DFT results

formula	space group	functional	result
UBaLiN3	P21/m	DFT (r2SCAN)	hull distance 61 meV/atom; cohesive energy (E_coh) 5.16 eV atom⁻¹; mass density 7.35 g/cc; formation energy with SOC -1.277 eV atom⁻¹
Zn4Ga3	Immm	DFT (r2SCAN)	mean atomic volume 16 Å³/atom
BiBr2F	Immm	r2SCAN+rVV10	effective hole mass for density of states calculations 6.5 m_0; hole effective density of states (Nv) at room temperature 4.2e+20 cm^-3; valence-band separation Ev1 − Ev2 0.53 eV
Cs4Cr2S5	P-1	r2SCAN+rVV10	shortest Cr–S bond length 2.21 Å; shortest Cs–S bond length 3.30 Å